Calculated properties

crystal, space group, system, theory, remark, result
Ge7S2SeTe4, R3m, -, PBEsol, without LO-TO splitting, ω_max(Γ) 231 cm^-1
marcasite iron ditelluride, -, at 1.5 GPa, PBEsol, without LO-TO splitting, ω_max(Γ) 284 cm^-1
SrAl2GaGe (strontium aluminum gallium germanide), Imm2, -, PBEsol, -, "density of electronic states g(E) within roughly 0.2 eV on either side of the Fermi level 0.356 states/eV per atom; Hill-averaged shear modulus GH 27.35 GPa; Young's modulus (Voigt–Reuss–Hill average) 70.80 GPa; direction-averaged ωp 4.921 eV; bulk resistivity × MFP, directional mean 17.04 10⁻¹⁶ Ω m²; Poisson's ratio (Hill) 0.294"
HgZnS2 (mercury zinc sulfide), Pna2_1, -1% biaxial strain parallel to (001), DD-r²SCANH, -, calculated smallest direct gap 1.979 eV
BaIr2BAs, I4mm, -, PBEsol, -, bulk resistivity at room temperature 39.4 μΩ·cm
Hg7SeTe6, R3m, -, PET-OMAD-S (machine-learned potential), -, elastic stiffness coefficient c44 9.29 GPa; Poisson's ratio (Hill) 0.377; polycrystalline longitudinal sound velocity 2.650 km s⁻¹; transverse elastic wave velocity in the polycrystal 1.176 km s⁻¹; ΘD (elastic) 122.2 K
In4Ga3AlAs8 (indium gallium aluminum arsenide), P-4m2, -, PET-OMat-S (machine-learned potential), -, Hill-averaged shear modulus GH 29.47 GPa; Young's modulus (Voigt–Reuss–Hill average) 74.54 GPa; elastic stiffness coefficient c11 98.98 GPa; elastic stiffness coefficient c12 20.43 GPa; elastic stiffness coefficient c13 39.19 GPa; elastic stiffness coefficient c33 80.09 GPa
TiCuAl, P63/mmc, -, r2SCAN, doubtful, bulk resistivity at room temperature 63.1 μΩ·cm